Crystal, Space group, Case, Method, Result
K3F2Br, "Immm, no. 71", "Br-site Te (Te_Br), site fraction 1/5", PBEsol, net spin magnetisation per cell 1 μB
La2Ni4GeP3, P4mm, "neutral La vacancy (next to 4 Ge, 4 La, 8 Ni and 6 P), 30-atom cell", HSE06, density of states N(E) averaged over approximately EF ± 0.4 eV 0.378 states/eV per atom
CuAuAg3, "C2/c, no. 15", -, r2SCAN, ΔEf 0.0 eV/atom
Ni4CuAl3, "P4/mmm, no. 123", "neutral Ni-on-Cu antisite (Ni_Cu), 32-atom supercell, elemental reference states", PBEsol, defect formation enthalpy ΔHf 0.1 eV
InBiTe2, "Cm, no. 8", -, r2SCAN, bulk modulus 20 GPa
Ta2NiPd3Au2, "C222, no. 21", -, BEEF-vdW, atomic volume 16 Å3/atom
Al2SbBi, -, "(110) slab, thickness of about 9 Å, with substitution of the outermost Bi by P", HSE06, EA 4.0 eV
La2IrGe3, "P6/mmm, no. 191", "La-site K (K_La) (next to 12 Ge), site fraction 1/8", HSE06, substitution energy E_sub 3.0 eV
Hf2ZrRhAu2Al3, Amm2, "neutral Hf-on-Au antisite, 36-atom cell", r2SCAN, density of states N(E) averaged over approximately EF ± 0.4 eV 0.525 states/eV per atom
Rb2Se5 (010) surface, "C2/m, no. 12", slab thickness = 8.5 Å, HSE12, E_vac − E_VBM 4.7 eV
CaAg4Zn2, "I4/mmm, no. 139", -, r2SCAN, ΔEf -0.2 eV/atom
Ba3Mg6Cu2AgIn3, "Fmm2, no. 42", -, PBEsol, density ρ 4.780 g cm⁻³; mean nearest-neighbour (NN) spacing 2.844 Å; cell length a 6.947 Å; b-axis lattice constant 20.89 Å; c lattice constant 10.89 Å; average distance between Ag and its 5 nearest neighbours 2.791 Å